Computed values

pristine TiN(100) surface, reaction SiCl3* → SiCl2* + Cl* (further dissociation; following Si2Cl6 → SiCl3* + SiCl3*; the grafted Si is bonded to no atom of the surface; SiCl3 = trichlorosilyl), A = 1.16 nm² per surface cell
functional: r2SCAN+rVV10
remark: not checked against measurements; its electronic state is in doubt
Ea: 0.78 eV
reverse reaction barrier: 0.80 eV

Ge(111):H with one H per top Ge, etch step Br2(g) → Br (on a further Ge and a further Ge) + Br (on a further H), with the surface's Ge-Ge and Ge-H parted, which frees HBr (the first reaction of Br2 near the Ge-Ge back bond of (*Ge)GeBr3; once the site has reacted with 2 HBr), surface area of 1.25 nm² per cell
functional: r2SCAN+rVV10
remark: the saddle may be that of another motion
zero-point energy correction to the activation barrier, relative to the adsorbed state: 0.01 eV
difference in zero-point vibrational energy between the transition state and the separated reactants: 0.02 eV

gas-phase ligand-exchange reaction WH2Cl4 + AlH3 → WH3Cl3 + AlH2Cl
functional: ωB97X-D3(BJ)
entropy change of the reaction at 298 K and 1 bar: 11.1 J/(mol K)
ZPE contribution to the enthalpy of reaction: 8.4 kJ mol⁻¹

rhombohedral Bi2Se3 in R-3m, Co on Bi's site, with the pure elements as reservoirs
functional: r2SCAN+rVV10 with HSE06 band edges
remark: not checked against measurements
defect formation energy at mid-gap: 1.25 eV
stable charge state q at midgap EF: -1 e

t-HfO2 (001) slab in vacuum (P42/nmc, 2 cation layers), Miller indices referred to a 3.6 × 3.6 × 5.2 Å cell, 2 H2O adsorbed per 25 Å² surface cell on each side
functional: r2SCAN+rVV10
remark: not checked against measurements; it may have no barrier to the lower form; only metastable
absolute in-plane polar displacement of the cations with respect to the anions at mid-film: 0.046 angstrom
out-of-plane cation–anion polar displacement magnitude δ⊥ at the film center: 0.013 angstrom

α-cristobalite SiO2(101) surface with 4.9 single silanol groups/nm², reaction Zr-O-H* + GaMe3 → Zr-O-GaMe2* + CH4 (next cycle's ligand exchange; following O-H* + ZrCl4 → O-ZrCl3* + HCl and then O-ZrCl3* + H2O → O-ZrCl2(OH)* + HCl and then O-ZrCl2(OH)* + H2O → O-ZrCl(OH)2* + HCl and then O-ZrCl(OH)2* + H2O → O-Zr(OH)3* + HCl; the grafted Zr is bonded to one O and one OH of the surface), in-plane supercell area of 1.63 nm²
functional: rev-vdW-DF2//r2SCAN+rVV10
remark: r2SCAN+rVV10 missed its lab check on barriers
ΔE‡ relative to the adsorbed reactants: 0.69 eV
transition-state energy relative to the separated reactants: -0.07 eV
reverse barrier from the adsorbed products: 1.41 eV
largest energy rise from any state to any later state along the reaction coordinate, including product desorption: 0.69 eV

substitutional B on the Ta site in amorphous Cu50Ta50, mean value over the sites sampled
functional: PBEsol on r2SCAN geometries
remark: not checked against measurements; a learned potential made the glass; other atoms move most in some hops; some hops don't start from their lowest state; only 1 site gave a value; sites were chosen for an easy hop of the host's atom
migration energy for exchange with a neighbouring Ta vacancy: 0.49 eV

amorphous In-Ga-Zn oxide (In:Ga:Zn = 3:1:2), O atom (bonded to 2 In, 1 Ga and 1 Zn; 3.24 Å from the defect) at an O vacancy holding two H (charge +2; as one H on metal and a hydroxyl; the missing O was bonded to 4 In; nearest metals In at 2.1 Å, In at 2.3 Å, In at 2.3 Å, In at 2.6 Å and Ga at 3.5 Å)
functional: r2SCAN
remark: not checked against measurements; a learned potential made the glass; without the cell's charged background, about 0.2 eV higher per unit of positive charge; with the core hole its sign may differ
O 1s XPS binding energy shift (initial-state approximation) referenced to the mean of all O sites in the defect-free film: -0.01 eV
defect-induced initial-state shift in the O 1s binding energy of the same atom: -0.29 eV

the reaction CH2CH* → CH2C* + H* on Ir(100)
functional: r2SCAN+rVV10//rev-vdW-DF2
remark: not checked against measurements
reaction energy at infinite separation of the adsorbed species: -0.28 eV

adsorbate-free Co(0001), surface Co atom (bonded to 9 Co, and to Cl of the adsorbate; level with the adsorbate-free surface's top heavy atom; one of 3 alike) beside the adsorbed product of the step WCl5 → WCl4* + Cl*, adsorbed at a surface density of 1.19 × 10¹⁴ per cm²
functional: r2SCAN on r2SCAN+rVV10 geometries
remark: the program warned about the relaxation's electronic state; the product may have lower forms
initial-state Bader charge of Co (no core hole): 0.15 e
net Bader charge of the core-ionized cobalt atom, core-hole charge included: 0.01 e
ground-state spin moment localized on Co: 1.87 μ_B
site-resolved Co spin moment after core-hole creation: 0.51 μ_B
highest minus lowest initial-state Co 2p3/2 core-level shift (CLS) among like atoms: 0.05 eV

SiO2 (amorphous, Si:OH = 6:1, model formula Si36O75H6), one NO molecule, at the limiting aperture of a single model cell, centered 1.18 Å from the closest atom of the undeformed glass, with a nearest contact of 2.03 Å from diffusant O to network H
functional: PBE0-D3(BJ) on r2SCAN+rVV10 geometries
remark: not checked against measurements; the glass is a bond-switching model; the search can miss sites where the gas takes an electron or reacts; what the saddle joins is unconfirmed; the top is approximate, as no saddle converged
permeation energy barrier ΔE_perm (top of the easiest pathway through the glass, with the free gas as zero): 0.63 eV
migration energy Em (deepest site to the peak of the lowest-barrier path across the glass): 0.89 eV

pristine GaN(10-10) surface, reaction H2S → SH* + H* (dissociative adsorption), A = 0.99 nm² per surface cell
functional: ωB97M-V//r2SCAN+rVV10
remark: not checked against measurements
ΔE_rxn from the separated reactants to the product: -2.88 eV

MoP in P-6m2, interstitial Cl, under 1 bar of Cl2, if no compound forms
functional: RPBE on rescaled r2SCAN geometries
remark: not checked against measurements
log10 of the chlorine solubility (atoms per host atom) at 100 °C: -95.4
log10 of the chlorine solubility (atoms per host atom) at 400 °C: -55.3
log10 of the chlorine solubility (atoms per host atom) at 800 °C: -36.6

zinc-blende gallium arsenide in F-43m, complex formed by gallium-site copper and lithium in an interstitial position, global-minimum configuration found for each charge state
functional: r2SCAN
lowest eigenvalue of the elastic dipole tensor in charge state 0 (positive for lattice expansion): -3.5 eV
second-largest principal component of the elastic dipole tensor for charge state 0 (positive if the defect expands the lattice): 2.4 eV
largest principal value of the elastic dipole tensor in charge state 0 (positive for lattice expansion): 2.6 eV

cubic molybdenum in Im-3m, free-standing (110) nanofilm (thickness 4.91 nm), 22-layer slab at 300 K, current in the [1-1-1] direction
functional: r2SCAN
remark: not checked against measurements
conductance per unit width in the ballistic limit: 76.7 G₀/nm
area-normalized ballistic conductance: 1.21 ×10¹⁵ S/m²
bulk-normalized ballistic conductance per area: 1.01
conductivity relative to bulk at the same constant relaxation time: 0.919

hexagonal boron nitride, complex formed by nitrogen-site oxygen and nitrogen-site oxygen, at the measured lattice, charge 0, atom: O with 2 B at 1.38 Å, part of the defect
functional: PBEsol ΔSCF on r2SCAN geometries
remark: such values missed their lab check
ΔEB(O 1s) relative to O_N (q = +1): -3.68 eV

non-crystalline In–Ga–Zn oxide with [In]:[Ga]:[Zn] = 3:2:1, In atom (bonded to 6 O; 3.89 Å from the defect) at an O vacancy (charge +2; the missing O was bonded to 1 Ga and 3 Zn; nearest metals Zn at 2.4 Å, Zn at 2.5 Å, Zn at 2.6 Å, Ga at 2.7 Å and In at 3.1 Å)
functional: LAK on r2SCAN geometries
remark: such values missed their lab check, which had only other elements; a learned potential made the glass
¹¹⁵In quadrupolar coupling constant C_Q: 215 MHz

amorphous In-Ga-Zn oxide (In:Ga:Zn = 5:1:3), Zn atom (bonded to 3 O and 1 H; to 4 O without the defect; 1.84 Å from the defect) at an O vacancy with one H 3.0 Å away (charge -1; as H on metal; the missing O was bonded to 1 Ga and 2 Zn; the metals nearest to the vacant site are Ga at 1.6 Å, Zn at 1.7 Å, Zn at 2.0 Å, Zn at 3.0 Å and Zn at 3.2 Å)
functional: r2SCAN
remark: not checked against measurements; a learned potential made the glass; it may ionize in a larger cell; metals trap two of the electrons, and in HSE06 such forms are almost never as stable as charge +1; without the cell's charged background, about 0.2 eV higher per unit of positive charge; with the core hole its sign may differ
Zn 1s XPS binding energy shift (initial-state approximation) referenced to the mean of all Zn sites in the defect-free film: 0.53 eV
defect-induced initial-state shift in the Zn 1s binding energy of the same atom: 0.68 eV

gaseous SiMe2(OSiH3), name: dimethyl(siloxo)silicon
functional: G0W0@ωB97X-D3(BJ)//ωB97X-D3(BJ)
remark: not checked against measurements
binding energy of occupied level 1 counted down from the HOMO, degenerate levels counted once: 7.7 eV
binding energy of occupied level 2 counted down from the HOMO, degenerate levels counted once: 10.8 eV
binding energy of occupied level 3 counted down from the HOMO, degenerate levels counted once: 11.0 eV
binding energy of occupied level 4 counted down from the HOMO, degenerate levels counted once: 11.7 eV
binding energy of occupied level 5 counted down from the HOMO, degenerate levels counted once: 11.9 eV
binding energy of occupied level 6 counted down from the HOMO, degenerate levels counted once: 12.1 eV

F_S in freestanding 1L MoS2 (2H phase, biaxial strain ε = +2%)
functional: HSE06
remark: the spin is unsure; such sites, shapes and spins missed their lab check
M_tot (spin only, q = -1): 2 μ_B

baddeleyite (zirconium dioxide), complex formed by zirconium-site gallium and zirconium-site titanium, charge 0, spin 1/2, about C1 symmetry, nucleus: Ga with 4 O at 1.90 to 1.99 Å, part of the defect, 2.61 Å from the atom with the most spin
functional: DD-PBE0 on HSE06 geometries
remark: a lower, rearranged state exists; the isotropic part lacks core polarization
gallium-69 contact hyperfine constant: -39.0 MHz
axial hyperfine coupling constant b of ⁶⁹Ga (with A∥ = a + 2b): 0.52 MHz

amorphous indium zinc oxide with an atomic In:Zn ratio of 1:3, Zn atom (bonded to 4 O; 3.16 Å from the defect) at an O vacancy with one H 2.5 Å away (charge -1; as H on metal; the missing O was bonded to 1 In and 3 Zn; the metals nearest to the vacant site are Zn at 1.5 Å, Zn at 1.7 Å, In at 2.1 Å, Zn at 2.1 Å and Zn at 3.1 Å)
functional: r2SCAN
remark: such values missed their lab check; a learned potential made the glass; it may ionize in a larger cell; metals trap two of the electrons, and in HSE06 such forms are almost never as stable as charge +1; the sign means little, as η is near 1
⁶⁷Zn C_Q: 15.3 MHz
EFG tensor asymmetry: 0.98

rutile GeO2 in P42/mnm, Si on Ge's site next to a vacancy of Ge, charge -3, spin 1/2, about C1 symmetry, nucleus: Si with 6 O at 1.76 to 1.81 Å, part of the defect, 1.8 Å from the atom with the most spin
functional: HSE06
remark: the isotropic part lacks core polarization
²⁹Si A-tensor principal component of least magnitude: 22.9 MHz
²⁹Si hyperfine parameter A2 (principal values ordered by magnitude): 24.9 MHz
²⁹Si A-tensor eigenvalue of greatest magnitude: 25.7 MHz

anatase TiO2 in I41/amd, Sn on Ti's site, net spin 1 μB at charge +1 and 0 μB at charge 0
functional: HISS
remark: the host also self-traps holes; such values missed their lab check
Franck-Condon photoionization energy for hole release from charge +1: 2.67 eV

non-crystalline In–Ga–Zn oxide with [In]:[Ga]:[Zn] = 1:1:2, Ga atom (neighbours O at 1.82, 1.85 and 1.86 Å; H at 1.65 Å; nearest metal Ga at 3.01 Å; 1.65 Å from the defect) at an O vacancy holding one H (charge +1; as H on metal; the missing O was bonded to 1 Ga and 2 Zn; nearest metals Ga at 1.9 Å, Zn at 1.9 Å, Zn at 2.5 Å, Ga at 3.3 Å and Zn at 3.4 Å)
functional: r2SCAN
remark: such values missed their lab check; a learned potential made the glass
NQCC C_Q for Ga-71: -8.9 MHz
EFG tensor asymmetry: 0.28

WO3 glass, reaction W-O + HF → W-F + H-O of one molecule with one W-O bond, lowest obtained in a survey of bonds of the same type
functional: rev-vdW-DF2 on r2SCAN+rVV10 geometries
remark: barely checked against measurements; a learned potential made the glass; its cells are open ones, with large voids; probably about 0.2 eV too low, to judge by coupled cluster on molecules; the search is unsure in glasses with a metal; the molecule may have easier ways to react; the attacked bond doesn't fully break; a higher saddle may lie on the way
relative TS energy ΔETS (w.r.t. the gas-phase reactant and guest-free glass): -0.36 eV

zinc-blende aluminum arsenide, complex formed by arsenic-site oxygen and an aluminum vacancy defect, charge -2, C3v symmetry, local vibrational mode: the 2nd highest of 4
functional: HSE06 at r2SCAN's lattice
remark: may lie within the host's longitudinal optical band
harmonic frequency calculated in the 64-atom host supercell with one k-point: 412 cm^-1

atomistic model 2 of the all-amorphous SiO2-on-InGaZnO4 stack, O vacancy with added H (charge +3; 0.3 Å into the amorphous InGaZnO4 from the interface; nearest its centre are H at 0.0 Å, O at 1.0 Å and Zn at 2.5 Å) in a stack
functional: PBEsol on HSE06 geometries
remark: atoms' shifts narrowly missed their lab check; one small model of the interface; includes a wider rearrangement of the stack; atoms move off their sites; the passivant doesn't stay bonded at the defect
defect-induced initial-state ΔEB(O 1s) for one atom at a distance of 3.5 Å from the defect center: 1.59 eV
defect-induced initial-state ΔEB(O 1s) for one atom at a distance of 3.6 Å from the defect center: 0.78 eV
defect-induced initial-state ΔEB(Si 2p) for one atom at a distance of 3.7 Å from the defect center: 0.90 eV
defect-induced initial-state ΔEB(O 1s) for one atom at a distance of 3.8 Å from the defect center: 1.02 eV

SiH2I2* → SiHI2* + H* on I-precovered, Si-terminated CoSi2(111) (6.3 I/nm²), in-plane cell area 1.12 nm²
functional: rev-vdW-DF2
remark: this method missed its lab check on clean surfaces' barriers; the layer has a lower arrangement that the search missed; the clean surface's value is doubtful
TS energy shift, covered minus clean surface, gas-referenced: 0.60 eV

gaseous WF6(NMe3), name: hexafluoro(trimethylamine)tungsten
functional: G0W0@ωB97X-D3(BJ)//ωB97X-D3(BJ)
remark: not checked against measurements
binding energy of occupied level 13 counted down from the HOMO, degenerate levels counted once: 16.9 eV
binding energy of occupied level 14 counted down from the HOMO, degenerate levels counted once: 17.5 eV
binding energy of occupied level 15 counted down from the HOMO, degenerate levels counted once: 17.6 eV
binding energy of occupied level 16 counted down from the HOMO, degenerate levels counted once: 18.1 eV
binding energy of occupied level 17 counted down from the HOMO, degenerate levels counted once: 18.3 eV
binding energy of occupied level 18 counted down from the HOMO, degenerate levels counted once: 21.1 eV

gas-phase ligand-exchange reaction ReF6 + BCl3 → ReClF5 + BCl2F
functional: ωB97X-D3(BJ)
entropy change of the reaction at 298 K and 1 bar: 17.8 J/(mol K)
ZPE contribution to the enthalpy of reaction: 3.0 kJ mol⁻¹

in-plane migration of the substitutional Si plus Ni-site vacancy pair along the Σ3 (111)[1-10] symmetric tilt boundary of NiAl with the CsCl structure
functional: RPBE
remark: not checked against measurements; a path might leave an antisite behind; the defect's lowest form includes an antisite, and might come apart; a lower path may exist
lowest-direction migration energy relative to bulk: -0.17 eV
migration barrier in the easiest direction minus the bulk's, plus the segregation energy: -1.41 eV